Formula  Space group  Theory  Largest atomic moment [μB]  Magnetisation [T]  Size of the spin polarisation at Fermi level [%]  Lead of parallel spins over the best other order [meV per magnetic atom]
NbFeSi  Pnma  DFT-r2SCAN  2.35  0.00  0.0  -66